DFT results

AgAuCl4 (silver tetrachloroaurate) (space group C2/m, #12), +4.5% strain along the [001] axis, no transverse cell relaxation by HSE06+D3 → mean nearest-neighbour distance 2.349 angstrom, distance from silver to the closest atom in its first coordination shell 2.652 angstrom, maximum first-shell Ag–neighbour separation r_max 2.715 angstrom
Mo2TiS2Se4 (space group P3m1, #156) by vdW-DF3-opt1 → volume per atom 20 Å³ per atom